formula  symmetry  system  theory  remark  result
AlI2_ads + CuCl_ads → AlClI2_ads + Cu_ads on mixed Al/Cu-terminated θ-CuAl2(101)  -  -  RPBE//rev-vdW-DF2  this method puts whole depositions too far uphill  reaction energy (each species adsorbed separately) -0.24 eV
amorphous Ta2O5 with 4.7 OH per nm²  -  surface Ta atom (bonded to 5 O, and to O of the adsorbate; 1.9 Å below the adsorbate-free surface's top heavy atom) beside intact adsorbed MoO2Cl2, coverage 0.79 per nm²  HSE06 ΔSCF on r2SCAN+rVV10 geometries  its lab check passed, but had no case like this; one small patch, and a learned potential made the glass; the surface is metastable, as it has a lower form; less sure for a transition metal in a compound  core-level Ta 4f7/2 binding-energy shift (relative to the substrate's own line) -0.04 eV
sapphire (Al2O3)  -  C_O-Ge_Al pair, charge 0, spin 1/2, about C1 symmetry, nucleus: C with 1 Ge at 1.83 Å and 3 Al at 1.91 to 2.03 Å, part of the defect and with the most spin  hybrid DFT (HSE06)  -  principal ¹³C hyperfine value (smallest in size) -21.5 MHz; principal ¹³C hyperfine value (middle in size) -22.2 MHz; principal ¹³C hyperfine value (largest in size) 179 MHz; core-polarization part of the isotropic ¹³C hyperfine coupling -75.1 MHz
diamond cubic Si  Fd-3m  Zn on Si's site next to interstitial Co, charge -1, spin 1, about C3v symmetry, nucleus: Si with 4 Si at 2.35 to 2.36 Å, 4.53 Å from the atom with the most spin, mean of 3 alike  PBEsol on HSE06 geometries  -  net spin on the atom (in its Voronoi cell) 0.005 electrons
beta-Si3N4  P63/m  Gd on Si's site  DFT (r2SCAN)  -  distance from the Gd atom to its nearest neighbour, N (charge -3) 2.14 Å; displacement of the Gd atom from the lattice site (charge -3) 0.26 Å
bare Ir(111) slab  -  N atom (in NH; bonded to H, and to 3 Ir of the surface) of the adsorbed product of the step NH2* → NH* + H* (earlier: NH2 is adsorbed alone), coverage 0.98 per nm²  r2SCAN on r2SCAN+rVV10 geometries  the product may have lower forms  Bader charge of N (ground state) -0.99 e; Bader charge of N (with the core hole, counting its charge) -1.09 e; adsorbate's gain of Bader electrons with the core hole (which overstates the charge transfer) 0.92
In-Ga-O in the amorphous phase (In:Ga at. ratio 1:1)  -  O atom (bonded to 2 In and 1 Ga; 3.60 Å from the defect) at an O vacancy (charge 0; the missing O was bonded to 3 In and 1 Ga; nearest metals In at 1.7 Å, Ga at 1.8 Å, In at 2.2 Å, In at 2.6 Å and Ga at 3.0 Å)  LAK on r2SCAN geometries  such values missed their lab check; a learned potential made the glass  quadrupole coupling C_Q of ¹⁷O 4.20 MHz
a-In–Ga–Zn–O with cation ratio In:Ga:Zn = 2:1:2  -  O atom (neighbours Ga at 1.91 Å (which has 4 O), Zn at 2.02 Å (4 O), Zn at 2.15 Å (4 O), In at 2.18 Å (5 O); 2.38 Å from the defect) at an O vacancy (charge +2; the missing O was bonded to 1 In, 1 Ga and 2 Zn; nearest metals Ga at 2.1 Å, Zn at 2.4 Å, In at 2.6 Å, Zn at 2.8 Å and In at 3.1 Å)  HSE06 on r2SCAN geometries  such values missed their lab check; a learned potential made the glass; includes a lasting rearrangement of the glass  quadrupole coupling C_Q of ¹⁷O -2.03 MHz; field-gradient asymmetry η 0.89
zinc-blende SiGe  F-43m  P on Ge's site next to a vacancy of Ge, an ordered alloy, net spin 1 μB at charge 0 and 0 μB at charge -1  DD-r2SCAN  the same atoms are lower as another defect; it has rearranged away from the named sites; a lower electronic state was found; one vibration describes it poorly; from an extrapolated curve; such values missed their lab check  Huang Rhys factor (charge 0, from the geometry of charge -1) 24
Ga-Zn-O in the amorphous phase (Ga:Zn at. ratio 1:5)  -  Zn atom (bonded to 4 O; 3.15 Å from the defect) at an O vacancy (charge 0; the missing O was bonded to 1 Ga and 3 Zn; nearest metals Ga at 1.5 Å, Zn at 1.6 Å, Zn at 2.7 Å, Zn at 2.8 Å and Zn at 3.1 Å)  HSE06 on r2SCAN geometries  such values missed their lab check; a learned potential made the glass  quadrupole coupling C_Q of ⁶⁷Zn -7.9 MHz
Ga-Zn-O in the amorphous phase (Ga:Zn at. ratio 1:1)  -  Zn atom (bonded to 4 O; 3.93 Å from the defect) at an O vacancy holding one H (charge -1; as H on metal; the missing O was bonded to 2 Ga and 1 Zn; nearest metals Zn at 1.7 Å, Ga at 1.7 Å, Ga at 2.1 Å, Zn at 3.4 Å and Ga at 3.5 Å)  DFT (r2SCAN)  not checked against measurements; a learned potential made the glass; metals trap two of the electrons; without the cell's charged background, about 0.2 eV higher per unit of positive charge; with the core hole its sign may differ  initial-state Zn 1s binding-energy shift (relative to its element's mean in the defect-free film) 0.03 eV; initial-state Zn 1s binding-energy shift (relative to the same atom without the defect) 0.03 eV
reaction H2* + Cl* → HCl* + H* on Si-terminated tetragonal MoSi2(112) precovered with 8.1 Cl per nm²  -  1.24 nm² cell  RPBE//rev-vdW-DF2  the layer has a lower arrangement that the search missed; the surface itself rearranges; the layer rearranges into a lower form than its reference; may include a further rebuilding of the surface  energy of the transition state less that on the clean surface, both relative to the gas 1.82 eV
AlH3(N(CH3)3) adsorbed on Al/Ni-terminated NiAl(110) precovered with 3.0 Me-amd per nm²  -  1.64 nm² cell, Me-amd: N,N'-dimethylacetamidinate  rev-vdW-DF2  a rough estimate, and no saddle  energy to press the molecule through the layer, relative to the gas 0.74 eV
monoclinic HfO2  P21/c  Si on Hf's site next to Ta on Hf's site, charge +1  DFT (r2SCAN)  such values missed their lab check  initial-state O 1s binding-energy shift from the perfect crystal (one atom 2.8 Å from the defect's centre) 0.30 eV; initial-state O 1s binding-energy shift from the perfect crystal (one atom 3.1 Å from the defect's centre) 0.43 eV; initial-state O 1s binding-energy shift from the perfect crystal (one atom 3.3 Å from the defect's centre) -0.34 eV; initial-state O 1s binding-energy shift from the perfect crystal (one atom 3.5 Å from the defect's centre) 0.74 eV; initial-state O 1s binding-energy shift from the perfect crystal (one atom 3.6 Å from the defect's centre) 0.13 eV; initial-state O 1s binding-energy shift from the perfect crystal (one atom 3.8 Å from the defect's centre) 0.46 eV
periclase (MgO)  -  point defect Os_Mg, charge +2, spin 1, about D4h symmetry, nucleus: Mg with 6 O at 2.04 to 2.17 Å, 3.04 Å from the atom with the most spin, mean of 8 alike  PBEsol on HSE06 geometries  the isotropic part lacks core polarization  isotropic ²⁵Mg hyperfine coupling a -1.42 MHz; axial ²⁵Mg hyperfine coupling b (A∥ = a + 2b) -0.21 MHz
shorted FeCAP made of (111)-oriented Pca21 Hf0.5Zr0.5O2 and Ru(0001) electrodes  -  6 cation planes thick, ordered alloy, hcp Ru strained to fit the film, abrupt single-domain model, polarization counted from cubic fluorite, with Zn in place of all the outermost cations and 1 O removed for each outermost cation at its top interface, polarized toward the top interface, planes counted from the interface that the polarization points away from  r2SCAN+rVV10  not checked against measurements  density of states at the Fermi level in cation plane 1 0.085 per eV per cation; density of states at the Fermi level in cation plane 2 0.0048 per eV per cation; density of states at the Fermi level in cation plane 3 0.00023 per eV per cation; density of states at the Fermi level in cation plane 4 0.00057 per eV per cation; density of states at the Fermi level in cation plane 5 0.010 per eV per cation; density of states at the Fermi level in cation plane 6 0.088 per eV per cation
HfSiO4  I41/amd  Al on Si's site next to interstitial H, charge +1, spin 1/2, about C1 symmetry, nucleus: O with 1 Si at 1.64 Å and 2 Hf at 2.17 to 2.31 Å, 2.77 Å from the atom with the most spin  hybrid DFT (HSE06)  -  net p spin on the atom (in its PAW sphere) 0.021 electrons
diamond-cubic Ge  Fd-3m  C on Ge's site next to interstitial H, at the measured lattice, charge 0, spin 1/2, about C3v symmetry  DD-PBE0 on HSE06 geometries  -  net spin on all the C atoms 0.06 electrons; net spin on all the Ge atoms 0.82 electrons; net spin on all the H atoms 0.12 electrons
C-on-N substitution close to the Al2O3/GaN(0001) heterointerface  -  1.5 Å into the GaN from interface 1, the Ga face, (0001), of GaN against Al2O3  DFT (r2SCAN)  one site in one model; a metastable level in HSE06; includes a wider rearrangement of the stack; the same calculation in HSE06 missed its lab check  transition level above valence band of GaN (+2/+1) 0.54 eV
single Mg atom on free-standing ML 1T-HfSe2 with a top-bottom Se vacancy pair at the shortest possible separation  -  -  rev-vdW-DF2 on r2SCAN+rVV10 geometries  the same calculation in r2SCAN+rVV10 missed its lab check; the empty opening is metastable  binding energy (at its deepest site, against the free atom, positive if bound) 1.38 eV; energy relative to the free atom (at the transition state for passing through) -0.37 eV; energy relative to an adatom on the pristine sheet (at its deepest site) -0.29 eV; energy relative to an adatom on the pristine sheet (at the transition state for passing through) 0.72 eV
aqueous conversion of [Ru(H2PO4)2(OH)(H2O)3] (octahedral, doublet, ligand bound by 2 phosphoryl O, protonated at phosphoryl O ×4) to [Ru(HPO4)(H2PO4)(H2O)4] (octahedral, doublet, ligand bound by 2 phosphoryl O, protonated at phosphoryl O ×3)  -  balanced by liquid water; ligand, in any protonation state: phosphate  ωB97M-V/SMD//B3LYP-D4 with no outer waters  not checked against measurements  standard Gibbs energy change at 25 °C 8.6 kJ/mol
co-substituted antipolar Pbca-ZrO2 with Y at a cation fraction of 6.25% and H at an anion fraction of 3.12%  -  stress-free, one quasi-random Zr30Y2O62H2 cell  DFT (r2SCAN)  not checked against measurements  shortest edge of the pseudocubic cell 5.058 Å; middle edge of the pseudocubic cell 5.118 Å; longest edge of the pseudocubic cell 5.278 Å
zinc blende ZnS  -  v_Zn-H_i pair, charge -1, atom: S with 3 Zn at 2.26 to 2.27 Å, 2.2 Å from the defect  PBEsol ΔSCF on r2SCAN geometries  such values missed their lab check, which had only other elements  core-level S 2p binding-energy shift (relative to the perfect crystal) -1.08 eV
reactant complex of the gas-phase protolysis Ru(Me-amd)2(CO)2 + HCOOH → Ru(Me-amd)(HCOO)(CO)2 + HMe-amd  -  singlet; HMe-amd: N,N'-dimethylacetamidine, Me-amd: N,N'-dimethylacetamidinate  r2SCAN-D4//ωB97X-D3(BJ)  not checked against measurements  enthalpy at 298 K relative to the separated reactants -49.8 kJ/mol